First-principles data

* ordered Y<sub>4</sub>Te<sub>0.5</sub>Se<sub>0.5</sub>S<sub>4</sub> (P-1): BEEF-vdW (remark: doubtful: it includes the strain energy of another functional's geometry) enthalpy of mixing ΔH<sub>mix</sub> from the C2/m end members Y<sub>4</sub>SeS<sub>4</sub> and Y<sub>4</sub>TeS<sub>4</sub> 3.775 meV atom⁻¹